DFT results

Calculations on Tl₂Ge₂O₇ (Fd3̄m, No. 227) with r²SCAN+rVV10 yield a ρ_calc of 9.15 g/cm³, a formation energy with respect to competing phases of -15 meV/atom and an atomisation energy per atom of 4.42 eV per atom.

When SnK2O3 (Pnma) is measured, the density is 3.83 g/cm³ (X-ray density, X-ray diffraction). Calculations on SnK₂O₃ (Pnma, No. 62) with r²SCAN yield a ρ_calc of 3.88 g/cm³, a formation energy with respect to competing phases of -22 meV/atom and an atomisation energy per atom of 4.03 eV per atom.

With r²SCAN, we obtain for CuTiPS5 (P-1) a ρ_calc of 2.85 g/cm³, a formation energy with respect to competing phases of -28 meV/atom and an atomisation energy per atom of 4.13 eV per atom.

Calculations on W₅Nb (Cmmm, No. 65) with rev-vdW-DF2 yield a ρ_calc of 17.32 g/cm³, a formation energy with respect to competing phases of -1 meV/atom and a density of states at the Fermi energy of 0.40 per eV per atom.

Calculations on HfCuCsSe₃ (Cmcm, No. 63) with r²SCAN yield a ρ_calc of 6.35 g/cm³, a formation energy with respect to competing phases of -19 meV/atom and an atomisation energy per atom of 4.42 eV per atom.

Experimentally, NiAsSe (jolliffeite, Pa-3) has a density of 7.1 g/cm³ (calculated from X-ray cell). With r²SCAN, we obtain for NiAsSe (P2₁3, No. 198) a ρ_calc of 7.09 g/cm³, a formation energy with respect to competing phases of -12 meV/atom, an atomisation energy per atom of 3.66 eV per atom and a density of states at the Fermi energy of 0.52 per eV per atom.

With r²SCAN+U, we obtain for VCuO₃ (P1̄, No. 2) a ρ_calc of 4.13 g/cm³ and a formation energy with respect to competing phases of 13 meV/atom.

Calculations on Au₂TeSe₂ (C2/m, No. 12) with r²SCAN+rVV10 yield a ρ_calc of 9.89 g/cm³, a formation energy with respect to competing phases of 191 meV/atom, an atomisation energy per atom of 3.01 eV per atom and a density of states at the Fermi energy of 0.50 per eV per atom.

Calculations on NaBa3O (P63/mmc) with r²SCAN yield a ρ_calc of 3.58 g/cm³, a formation energy with respect to competing phases of 92 meV/atom, an atomisation energy per atom of 3.06 eV per atom and a density of states at the Fermi energy of 0.89 per eV per atom.

With r²SCAN+D4, we obtain for As₄Se₃ (Pnma, No. 62) a ρ_calc of 4.41 g/cm³ and a formation energy with respect to competing phases of 15 meV/atom.

Calculations on ThFe2SiC (Cmcm) with r²SCAN yield a ρ_calc of 8.57 g/cm³, a formation energy with respect to competing phases of -34 meV/atom, an atomisation energy per atom of 5.94 eV per atom and a density of states at the Fermi energy of 0.14 per eV per atom.

In experiments on GeO2 (rutile, P42/mnm), the cohesive energy is 340.9 kcal/mol, or 4.928 eV per atom. In experiments on GeO2 (tetragonal, P42/mnm), the density is 6.24 g/cm³. With r²SCAN+rVV10, we obtain for alpha-PbO2-type GeO₂ a ρ_calc of 6.38 g/cm³ and an atomisation energy per atom of 5.12 eV per atom.

Calculations on Cd₂Au₃K (Cmcm, No. 63) with r²SCAN yield a ρ_calc of 9.45 g/cm³, a formation energy with respect to competing phases of -6 meV/atom, an atomisation energy per atom of 2.50 eV per atom and a density of states at the Fermi energy of 0.22 per eV per atom.

Calculations on V₂PdO₆ (P4₂/mnm, No. 136) with r²SCAN+U yield a ρ_calc of 5.57 g/cm³ and a formation energy with respect to competing phases of 84 meV/atom.

Calculations on SiTeS (C2/m) with r²SCAN yield a ρ_calc of 3.17 g/cm³ and an atomisation energy per atom of 3.70 eV per atom.

Calculations on Sc2PtSn (P21/m) with r²SCAN yield a ρ_calc of 8.06 g/cm³, a formation energy with respect to competing phases of -16 meV/atom, an atomisation energy per atom of 5.29 eV per atom and a density of states at the Fermi energy of 0.19 per eV per atom.

Calculations on WTa (Imma, No. 74) with r²SCAN yield a ρ_calc of 17.99 g/cm³, a formation energy with respect to competing phases of -3 meV/atom, an atomisation energy per atom of 8.07 eV per atom and a density of states at the Fermi energy of 0.68 per eV per atom.

Calculations on MgNaBO₃ (C2/m, No. 12) with r²SCAN+rVV10 yield a ρ_calc of 3.02 g/cm³ and an atomisation energy per atom of 5.62 eV per atom.

With r²SCAN+rVV10, we obtain for Ga₂InP₃ (Cc, No. 9) a ρ_calc of 4.42 g/cm³, a formation energy with respect to competing phases of 14 meV/atom and an atomisation energy per atom of 3.67 eV per atom.

Calculations on ZnCoLa₃ (P2₁/m, No. 11) with r²SCAN yield a ρ_calc of 6.45 g/cm³, a formation energy with respect to competing phases of 82 meV/atom, an atomisation energy per atom of 3.69 eV per atom and a density of states at the Fermi energy of 0.77 per eV per atom.

With r²SCAN, we obtain for Cu2SnSe2S (Cc) a ρ_calc of 5.46 g/cm³, an atomisation energy per atom of 3.55 eV per atom and a density of states at the Fermi energy of 0.007 per eV per atom.

With r²SCAN, we obtain for Ga₂Co₄FeV (P4/mmm, No. 123) a ρ_calc of 8.56 g/cm³, a formation energy with respect to competing phases of 5 meV/atom, an atomisation energy per atom of 4.52 eV per atom and a density of states at the Fermi energy of 0.38 per eV per atom.

Calculations on CaZn2 (Imma) with revTPSS yield a ρ_calc of 4.69 g/cm³ and a density of states at the Fermi energy of 0.48 per eV per atom.

Calculations on P₄Se₃ (Pnma, No. 62) with r²SCAN+D4 yield a ρ_calc of 3.18 g/cm³ and a formation energy with respect to competing phases of 23 meV/atom.